With r²SCAN, we obtain for the Au 4f core level of NbAu2 (P6/mmm) (reference: gold, in space group 225) a core-electron binding energy (CEBE) measured from the Fermi level of 84.88 eV, a core-level binding energy shift of 0.88 eV, a core-level shift excluding final-state screening of 0.95 eV and a final-state contribution to the CLS of -0.07 eV.